First-principles data

According to r2SCAN+rVV10, Pt7Te (Fm-3m) has a shear modulus of 25 GPa and a Young's modulus of 72 GPa. According to r2SCAN meta-GGA, GaSnF7 (gallium tin fluoride) (#74) has a volume of 14.8 Å³ per atom.